Simulation summary

When a single Cr atom adsorbed at the B step edge (triangular microfacet) of Pt(111) is calculated with transition-state theory on r2SCAN+rVV10 with PBEsol's prefactor (remark: this method missed its lab check on barriers; the slab's magnetism may be an artefact), the hop frequency per pathway for crossing the descending step at 25 °C is 1300 s⁻¹, the hop frequency per pathway for crossing the descending step at 100 °C is 93000 s⁻¹, the hop frequency per pathway for crossing the descending step at 250 °C is 1.3e+07 s⁻¹ and the hop frequency per pathway for crossing the descending step at 400 °C is 1.9e+08 s⁻¹.